Crystal, Case, Method, Remark, Segregation energy from a substitutional site in bulk NiAl (negative if bound) (most stable site) [eV]
Ta substituting for Al at the Σ3 (111)[1-10] symmetric tilt grain boundary in CsCl-type NiAl, one solute atom per 0.57 nm², r2SCAN meta-GGA, not checked against measurements, -0.72